1. Zn in place of one Mo atom 1.5 Å below the Si-terminated Mo3Si(110) surface, Zn relaxes off the site: r2SCAN+rVV10 on rescaled rev-vdW-DF2 geometries (remark: the same calculation in rev-vdW-DF2 missed its lab check on pure metals) formation energy of substitutional Zn on the Mo site (referenced to the elemental solids) 1.09 eV, E_seg (vs. equivalent site 4.1 Å deep, negative when this site is preferred) -0.63 eV
2. elemental silicon-I, carbon–antimony defect pair (CSi–SbSi), charge 0, spin 1/2, about C3v symmetry, nucleus: Sb with 3 Si at 2.57 to 2.58 Å and 1 C at 2.58 Å, part of the defect, 2.58 Å from the atom with the most spin: r2SCAN on HSE06 geometries electric quadrupole coupling eQV_zz/h of the antimony-121 nucleus -106 MHz, site spin magnetisation (Voronoi-cell integration) 0.130 electrons
3. Mg and Ti co-doped wurtzite AlN (16.7% and 16.7% of cation sites, respectively), (0001) film at +2% biaxial strain, one quasi-random Al32Mg8Ti8N48 cell: r2SCAN+rVV10 effective coordination number of aluminum 3.9, mean bond length at Al sites 1.908 Å, effective coordination number of magnesium 3.9, mean bond length at Mg sites 2.070 Å, effective coordination number of titanium 3.9, mean bond length at Ti sites 1.933 Å
4. initially bare MgO(100), after replacing 2.8 O per nm² by 2 F each, reaction O(surface) + F2(g) → 2 F(surface) + 1/2 O2(g), 1.41 nm² cell: rev-vdW-DF2//r2SCAN+rVV10 (remark: not checked against measurements; a rebuilt layer, which a real surface needn't reach) average ΔE of reaction over the coverage range from zero to the present coverage -4.99 eV
5. polar orthorhombic (Pca21) ZrO2 with Mg on 3.12% of the cation sites and compensating vacancies on 1.56% of the O sites, (111) film at 0% biaxial strain, one quasi-random Zr31MgO63 cell, uniform polarization reversal through the tetragonal structure: LDA (remark: the same calculation in r2SCAN+rVV10 missed its lab check; real films switch at far lower fields) intrinsic coercive field from the maximum slope of the switching path, forward 8.4 MV/cm, intrinsic coercive field from the maximum slope of the switching path, backward 7.2 MV/cm
6. single germanium atom on the (110) face of molybdenum: transition-state theory on PBEsol with r2SCAN+rVV10's prefactor (remark: the same calculation in r2SCAN+rVV10 missed its lab check on barriers) jump rate per path along the easiest diffusion direction at 25 °C 85 s⁻¹, jump rate per path along the easiest diffusion direction at 100 °C 11000 s⁻¹, jump rate per path along the easiest diffusion direction at 250 °C 2.9e+06 s⁻¹, jump rate per path along the easiest diffusion direction at 400 °C 6.3e+07 s⁻¹
7. aqueous cleavage of the Si-H bond of Si(SiH3)(PH2)(OH)-H (a cluster model of silicon with phosphorus) by water, 3 further explicit waters, in pure water, associative path: PBE0-D3(BJ)/SMD//B3LYP-D4 (remark: this method missed its lab check; the change with temperature is unreliable) log10 of the per-bond transition state theory rate in s⁻¹ at 80 °C in pure H2O -1.3, log10 of the per-bond transition state theory rate in s⁻¹ at 160 °C in pure H2O -0.2
8. bare tungsten(110), reaction [S]* + SiH3(NiPr2) → NiPr2* + [S]SiH3 (SiH3(NiPr2) = (diisopropylamino)silane) at a full inhibitor layer of butanethiol (bound by BuSH → C4H9* + S* + ½ H2; 2.7 per nm²), 1.48 nm² cell, gas at 10 Pa: transition-state theory on rev-vdW-DF2//r2SCAN+rVV10 (remark: not checked against measurements; from a constrained structure, not a true saddle; the final products' energy is unknown; with estimated vibrations) log10(net TOF / s⁻¹) at 150 °C, without competing reactions -38.2, log10(net TOF / s⁻¹) at 250 °C, without competing reactions -31.1, log10(net TOF / s⁻¹) at 350 °C, without competing reactions -26.3
9. InGaZnO4 (indium gallium zinc oxide) (space group No. 10), silicon–vacancy defect pair (SiGa–VO), with its cations ordered, on the O site with 2 Ga + 2 Zn neighbours at a mean 1.99 Å, net spin 1 μB at charge +2 and 0 μB at charge +1, in a metastable form at charge +2: DD-r2SCAN (remark: one charge is never the lowest (negative U); the pair isn't bound at some charges; such values missed their lab check) FWHM at 0 K of the luminescence from hole capture by a centre of charge +1 0.47 eV
10. gaseous PMe2(SiH3): PBE0-D3(BJ) P-L bond length (L bound through C) 1.851 Å, P-L bond length (L bound through Si) 2.246 Å, q(P) of the central atom, IAO 0.27 e, Bader partial charge on the P centre 0.42 e
11. β-Si3N4(0001) terminated with 6.0 NH2 and 6.0 NH groups per nm², reaction N-H* + Ru(EtCp)2 → N-Ru(EtCp)* + EtCpH (first ligand exchange), 1.50 nm² cell: HSE06-D3(BJ)//r2SCAN+rVV10 (remark: r2SCAN+rVV10 missed its lab check on barriers) activation energy from the adsorbed state 3.14 eV, saddle-point energy relative to the separated reactants 2.33 eV, Eb,rev referenced to the adsorbed products 0.67 eV, energetic span δE, max(Ej − Ei) with state j after state i, desorption included 3.14 eV
12. scission of surface-bound RuO(C2H4)F3 into surface-bound RuOF3 and C2H4 on Ru(0001): rev-vdW-DF2 (remark: this method puts whole depositions too far uphill) energy change of the surface reaction, each species adsorbed on its own -0.43 eV
13. HfSiO4 (hafnium orthosilicate) (space group No. 141), germanium-for-hafnium substitution (GeHf), in its lowest form at each charge: HSE06 (remark: not checked against measurements) minimum principal component of the elastic dipole tensor for q = 0 (positive = expansive) -17.3 eV, intermediate principal elastic dipole component, charge 0 (sign convention: positive = expansive) -14.1 eV, highest principal component of the elastic dipole tensor, P_max (charge state 0, positive for expansion of the host) -0.5 eV
14. O vacancy with 2 neighboring O replaced by 2 N, near the a-SiO2/a-InGaZnO4 interface, 0.8 Å into the amorphous InGaZnO4 from interface 1: HISS (remark: one site in one model; shallow levels aren't counted; includes a wider rearrangement of the stack) stable charge state at the VBM of amorphous InGaZnO4 4 e, stable charge state at the CBM of amorphous InGaZnO4 0.00 e
15. Ru5 cluster on freestanding monolayer MoS2 with one in 16 top S atoms missing, lowest form found, unreacted with the surface: rev-vdW-DF2 (remark: the same calculation in r2SCAN+rVV10 missed its lab check) per-atom energy with the bulk metal as zero 2.14 eV, Eb = (E_slab + n E_atom − E_cluster/slab)/n 5.02 eV
16. the reaction chain-C6* → CCCC* + C2* on Si-terminated NbSi2(10-12), chain-C6: a chain of bare carbon atoms: RPBE//rev-vdW-DF2 transition-state energy relative to the adsorbed reactant 0.88 eV
17. CH3NHCHCH2* → CH3NHCCH2* + H* on Rh(111): rev-vdW-DF2 (remark: this method missed its lab check) transition-state energy relative to the adsorbed reactant 0.59 eV, energy of the activated complex relative to the reactant in the gas phase -1.40 eV
18. amorphous SiO2 with 4.1 OH groups/nm², N atom (in a molecule with no bond to the surface; bonded to H and 2 C; accepting an H bond from O) of intact adsorbed HNMe2, coverage 0.69 per nm²: HSE06 ΔSCF on r2SCAN+rVV10 geometries (remark: its lab check passed, but had no case like this; one small patch, and a learned potential made the glass; the surface is metastable, as it has a lower form; at best metastable, as a reacted form is lower) N 1s binding energy (referenced to the vacuum level of the adsorbate-free surface, calibrated to one measured line) 405.92 eV
19. self-trapped holes (a peroxide at charge +2) in amorphous In-Ga-Zn oxide (In:Ga:Zn = 1:1:2), on atoms within a few Å of an O site at the top of the valence band, originally bonded to Zn at 1.82 Å, Zn at 1.91 Å, In at 2.14 Å, Fermi level at the conduction band minimum, against the perfect film: HSE06 (relaxed in HSE06) (remark: a learned potential made the glass; not checked against measurements, and a related check on crystals missed; one site in one model; its electronic state is unsure) formation energy in charge state +1 2.01 eV
20. (31-40) 180° domain wall in wurtzite LiI, an IDB* with a kink every 3½ cells, whose step moves those kinks, at -3% biaxial strain across the polar axis: HSE06 on r2SCAN+rVV10 geometries (remark: not checked against measurements) domain-wall energy 31.7 mJ/m², activation energy per unit area for moving the entire domain wall one step 18.0 mJ/m²
21. capacitor at V = 0 (film: wurtzite Al0.67Sc0.33N (0001), both electrodes: TiN (111) with Ti termination), 8 cation planes thick, ordered alloy with zigzag chains of the rarer cation, rock-salt TiN strained to fit the film, abrupt single-domain model, with 1/3 N removed for each outermost cation at its top interface, polarized away from the top interface: r2SCAN+rVV10 (remark: not checked against measurements; the electrode is strained by up to 5.6%; includes any change in the interface's reconstruction) energy change from the stoichiometric interface (relative to N2 at 0 K, uncorrected) 3.45 eV per N removed
22. gas-phase electron-impact dissociative ionization e + Nb(NH2)3 → Nb(NH2)2⁺ + NH2 + 2e: PBE0-D3(BJ)//ωB97X-D3(BJ) (remark: not checked against measurements) thermodynamic threshold (T = 0 K) 10.13 eV
23. the 180° domain wall on (11-20) in wurtzite Al0.500Sc0.250Ga0.250N, the armchair inversion boundary, one random arrangement of 240 sites: r2SCAN on r2SCAN+rVV10 geometries (remark: not checked against measurements) domain-wall energy 223 mJ/m², mean domain-wall motion barrier (rigid planar wall, one step) 213 mJ/m²
24. gas-phase reaction TaEt5 → TaHEt4 + C2H4: PBE0-D3(BJ) (remark: not checked against measurements) reaction enthalpy at 298 K 114.1 kJ mol⁻¹, ΔS of reaction at T = 298 K and p = 1 bar 164 J/(mol K)
25. bare NiAl(110), F atom (bonded to Si, and to Al of the surface) of intact adsorbed SiMe3F, coverage 1.08 per nm²: RPBE ΔSCF on r2SCAN+rVV10 geometries (remark: its lab check passed, but had no case like this; the hole is probably overscreened in this small cell) F 1s BE (vs. EF, one-point calibration to experiment) 686.83 eV
26. cubic gallium(III) arsenide, carbon at an interstitial site (C_i): r2SCAN with HSE06 band edges (remark: a lower state may be missing; spin-orbit coupling matters here, and is left out) donor level (+1/0) above Ev 0.44 eV, donor ionization energy (+1/0) 0.92 eV, acceptor ionization energy (0/-1) 1.02 eV, acceptor level (0/-1) below Ec 0.34 eV
27. gas-phase reaction HfCl3(NHtBu) → HfCl3(NH2) + Me2C=CH2: transition-state theory on PBE0-D3(BJ) (remark: not checked against measurements) lg(k∞/s⁻¹) at T = 200 °C -14.9, lg(k∞/s⁻¹) at T = 300 °C -9.8, lg(k∞/s⁻¹) at T = 400 °C -6.2
28. gas-phase reaction Zr(N(CH3)2)4 + SiH(NH2)3 → ZrH(N(CH3)2)3 + Si(NH2)3(N(CH3)2), second reactant: a molecular model of a hydride on nitride; surface modeled: silicon nitride: ωB97M-V//ωB97X-D3(BJ) (remark: not checked against measurements; the saddle lies below the separated products; another of the model's groups binds in the highest saddle, which may lie too low) activation enthalpy ΔH‡ at 298 K for the singlet pathway from isolated reactants -45.5 kJ mol⁻¹
29. rhombohedral YOF (space group R-3m), Sn on Y's site: HSE06 minimum Sn–O interatomic distance in charge state +1 2.00 Å, displacement of Sn from the lattice site in charge state +1 0.15 Å, minimum Sn–O interatomic distance in charge state -1 2.21 Å, displacement of Sn from the lattice site in charge state -1 0.10 Å
30. CCHCCHC adsorbed on the Co(0001) surface: r2SCAN+rVV10//rev-vdW-DF2 (remark: the same calculation in rev-vdW-DF2 missed its lab check; its magnetic state may differ from rev-vdW-DF2's) E_f (vs. CH4(g), H2(g)) 7.60 eV
31. bilayer of WSSe (S-W-Se from the bottom) on WSSe (Se-W-S from the bottom) midway between AbA BcB and AbA CaC stacking, sites lettered from the bottom, anions in capitals: optB86b-vdW (remark: not checked against measurements; sensitive to the choice of valence shells) E − E(AbA BcB) 15.98 meV per unit cell, vertical distance between the nearest atomic planes of adjacent layers 3.141 Å
32. In-Ga-Zn oxide (amorphous, 3:1:2 metal atomic ratio), O atom (bonded to 1 In and 3 Zn; 3.39 Å from the defect) at an O vacancy holding one H (charge +1; as H on metal; the missing O was bonded to 1 In, 1 Ga and 2 Zn; nearest metals Zn at 2.0 Å, Zn at 2.0 Å, In at 2.5 Å, Ga at 2.9 Å and Ga at 3.2 Å): r2SCAN (remark: not checked against measurements; a learned potential made the glass; without the cell's charged background, about 0.2 eV higher per unit of positive charge; with the core hole its sign may differ) initial-state O 1s binding energy relative to the average for oxygen in the defect-free film 0.04 eV, O 1s binding energy shift without final-state effects, relative to the same atom in the absence of the defect 0.02 eV